{"compound": "wurtzite aluminum nitride", "space_group": "P6_3mc", "system": "Hf_Al defect", "method": "HSE06", "remark": "another spin is within 0.1 eV", "spin magnetic moment in the -1 charge state [Bohr magnetons]": 2}